Computed values

Crystal, Symmetry, System, Theory, Result
tetragonal CdHgSTe, "P4/mmm, no. 123", -, PBEsol, D(E) averaged from about 0.2 eV below to about 0.2 eV above E_F 0.297 states/eV per atom; average Fermi velocity 7.183 10⁵ m/s
FePtB2, Imma, on the lattice of FeNiB2, PBEsol, D(E) averaged from about 0.2 eV below to about 0.2 eV above E_F 0.498 states/eV per atom; near-E_F spin polarization -35.00 %; maximum site-projected spin moment 0.519 Bohr magnetons